Calculated properties

AlSc2N3 (P-3m1, no. 164) by GGA-PBE => volume 10.5 Å³ per atom
NbVC2 (P-6m2, no. 187) by PET-OMat-S (machine-learned potential) => volume 10.5 Å³ per atom
Sn2ZrGeO8 (I-4, no. 82) by rigid-ion Morse (force field) => volume 11.0 Å³ per atom
Ni2Pt3CoFe2 (R3m, no. 160) by EAM (force field) => volume 12.5 Å³ per atom